First-principles data

[r2SCAN+rVV10] In2PdO4 (space group P21/c, no. 14): G = 62 GPa, elastic modulus = 166 GPa
[DFT-r2SCAN] AlBiO4 (space group P-421m, no. 113): G = 94 GPa, elastic modulus = 241 GPa
[DFT-r2SCAN] Hf7Sc4N12 (space group C2/m, no. 12): G = 170 GPa, elastic modulus = 412 GPa
[DFT-r2SCAN] Al5Cu2Ni3 (space group R-3m, no. 166): G = 72 GPa, elastic modulus = 187 GPa
[DFT-r2SCAN] Cs2NaGdHF5 (space group I4mm): G = 19 GPa, elastic modulus = 47 GPa
[r2SCAN+D4] HfSiTe (space group P4/nmm): G = 39 GPa, elastic modulus = 93 GPa
[DFT-r2SCAN] GdSr3B3N6 (space group R-3m, no. 166): G = 50 GPa, elastic modulus = 128 GPa
[r2SCAN+rVV10] LaCsTe2 (space group C2/m, no. 12): G = 13 GPa, elastic modulus = 34 GPa
[DFT-r2SCAN] ditungsten boride (W2B) (space group I4/m, no. 87): G = 172 GPa, elastic modulus = 443 GPa
[r2SCAN+U] Co5PtAu6O12 (space group P-31m): G = 44 GPa, elastic modulus = 121 GPa
[DFT-r2SCAN] AlGaHf2 (space group I41md, no. 109): G = 79 GPa, elastic modulus = 196 GPa
[r2SCAN+D4] Hf3Te2 (space group I4/mmm, no. 139): G = 34 GPa, elastic modulus = 83 GPa
[DFT-r2SCAN] η-manganese(II) nitride (space group I4/mmm, no. 139): G = 93 GPa, elastic modulus = 229 GPa
[DFT-r2SCAN] TlCoFe2Te3 (space group P21/m): G = 14 GPa, elastic modulus = 36 GPa
[DFT-r2SCAN] CuNi2 (space group Pmmn, no. 59): G = 89 GPa, elastic modulus = 231 GPa
[DFT-r2SCAN] Hf4ZrN5 (space group I4/m): G = 162 GPa, elastic modulus = 407 GPa
[r2SCAN+rVV10] IrN3F3 (space group P212121, no. 19): G = 9 GPa, elastic modulus = 25 GPa
[DFT-r2SCAN] Ti6C5Sb (space group R3m, no. 160): G = 139 GPa, elastic modulus = 340 GPa
[DFT-r2SCAN] LiCoGe2 (space group Fm-3m): G = 24 GPa, elastic modulus = 68 GPa
[DFT-r2SCAN] Ga3Sc (space group I4/mmm, no. 139): G = 59 GPa, elastic modulus = 143 GPa
[DFT-PBEsol] TiWRe2 (space group Fm-3m): G = 155 GPa, elastic modulus = 399 GPa
[r2SCAN+rVV10] Sn2HfMg2Se8 (space group P43, no. 78): G = 17 GPa, elastic modulus = 46 GPa
[DFT-r2SCAN] Al2NiTb (space group Cmcm, no. 63): G = 62 GPa, elastic modulus = 153 GPa
[DFT-r2SCAN] AgYO2 (space group R-3m, no. 166): G = 31 GPa, elastic modulus = 85 GPa
[DFT-r2SCAN] Tb4Ga13 (space group P4/mmm): G = 37 GPa, elastic modulus = 94 GPa
[DFT-r2SCAN] NbBiNa2O6 (space group R3, no. 146): G = 36 GPa, elastic modulus = 93 GPa
[r2SCAN+U] bismuth nickelate (BiNiO3) (space group R3c, no. 161): G = 62 GPa, elastic modulus = 159 GPa
[DFT-r2SCAN] Os3Nd2B5 (space group C2, no. 5): G = 86 GPa, elastic modulus = 222 GPa
[DFT-r2SCAN] Cs2B3C15 (space group P63/mmc, no. 194): G = 54 GPa, elastic modulus = 135 GPa
[DFT-r2SCAN] W4V (space group I4/mmm, no. 139): G = 133 GPa, elastic modulus = 346 GPa
[r2SCAN+U+rVV10] Cu3O4 (space group P21/c, no. 14): G = 54 GPa, elastic modulus = 145 GPa
[DFT-r2SCAN] Sn2Zn3Ge5P6 (space group I-43m, no. 217): G = 48 GPa, elastic modulus = 119 GPa